First-principles data

AlYO3 (Imma) | PBE | directional harmonic mean hole mass ⟨1/mh*⟩⁻¹ 1.008 m0
MoW3S4Se4 (P3m1), -3% biaxial strain in the (0001) plane, other dimensions held | PBE+D3(BJ) (remark: doubtful) | directional harmonic mean hole mass ⟨1/mh*⟩⁻¹ 0.916 m0